DFT results

- gas-phase dissociative ionization e⁻ + WCl5(OMe2) → WCl5 + Me2O⁺ + 2 e⁻: B2GP-PLYP-D3(BJ)//ωB97X-D3(BJ) (remark: not checked against measurements) minimum energy thermochemically required for the reaction at 0 K 10.72 eV
- the gas-phase ion-pair formation e⁻ + InMe(OH2) → In(OH2)⁺ + CH3⁻ + e⁻: CCSD(T)//ωB97X-D3(BJ) (remark: not checked against measurements) minimum energy thermochemically required for the reaction at 0 K 7.28 eV
- gas-phase dissociative ionization e⁻ + Zn(Me-amd) → Zn⁺ + Me-amd + 2 e⁻, Me-amd: N,N'-dimethylacetamidinato: ωB97M-V//ωB97X-D3(BJ) (remark: not checked against measurements) minimum energy thermochemically required for the reaction at 0 K 10.55 eV
- the gas-phase ion-pair formation e⁻ + BF3(NCMe) → BF2(NCMe)⁺ + F⁻ + e⁻, NCMe: acetonitrile: PBE0-D3(BJ)//ωB97X-D3(BJ) (remark: not checked against measurements) minimum energy thermochemically required for the reaction at 0 K 8.91 eV